Calculated properties

According to r2SCAN+rVV10, a Hf atom (in C7H12HfNO; bonded to O, N and 5 C, and to O of the surface) of the adsorbed product of the step O-Hf(C5H5)(NMe2)2* + H2O → O-Hf(C5H5)(NMe2)(OH)* + HNMe2 (earlier: HfCp(NMe2)3 binds at O-H and loses NMe2 as HNMe2) on α-cristobalite SiO2(101) with 4.9 single silanols per nm² (coverage 0.61 per nm²) (remark: the product may have lower forms) has a r(Hf-O) of 1.95 angstrom, a r(Hf-N) of 2.04 angstrom, a distance from Hf to its nearest bonded C neighbour of 2.49 angstrom, a longest Hf–C bond length of 2.53 angstrom, a Hf–O(surf) bond length of 1.98 angstrom and a vertical distance above the highest heavy atom of the adsorbate-free surface of 1.4 angstrom.